| Crystal | Theory | Crystallographic density Dx [g/cm^3] | Energy relative to the most stable decomposition products [meV/atom] | Cohesive energy [eV/atom] | measured |
|---|---|---|---|---|---|
| ordoñezite (O6Sb2Zn) | r²SCAN | 6.60 | -117 | 4.23 | density = 6.64 g/cm³ (ordonezite) |